Compound  Space group  Case  Theory  Result
VH<sub>2</sub>  Fm-3m, no. 225  at the lattice parameters of TiH<sub>2</sub>  PET-OMat-S (machine-learned potential)  shear modulus (Hill average) 57.78 GPa; Young's modulus (Hill average) 139.2 GPa; elastic constant C11 152.4 GPa; elastic constant C12 41.41 GPa; elastic constant C44 59.36 GPa; Poisson's ratio (Hill average) 0.204
delta2-MoN  -  -2.4% uniaxial deformation along [0001]  LDA  density of states within about 0.2 eV of the Fermi level 0.435 states/eV per atom; mean Fermi velocity 7.161 10⁵ m/s; energy relative to the unstrained cell 12.42 meV/atom; uniaxial stress, positive in tension -17.66 GPa